Boltzmann equation in r²SCAN+rVV10 run on Be2ZnSe3 (R3m), temperature: 300, grain: 20 finished: BTE-calculated mean phonon thermal conductivity κph at room temperature using the r²SCAN functional = 24.47 W/m·K, lattice contribution to the thermal conductivity along the least conducting axis at room temperature, calculated by solving the BTE with the r²SCAN functional = 17.21 W/m·K, ratio of maximum to minimum directional lattice thermal conductivity at room temperature from the Boltzmann transport equation with the r2SCAN functional = 1.63, mean fractional phonon linewidth at room temperature from r²SCAN Boltzmann transport calculations = 0.58 %, relative coherence contribution to the lattice thermal conductivity at room temperature (BTE, r2SCAN) = 0.20 %, average κ_lat (r2SCAN+vdW, 300 K, grain size 20 nm) = 5.3 W/m·K
HSE06 run on MoOS (R3m) finished: calculated minimum direct band gap = 2.47 eV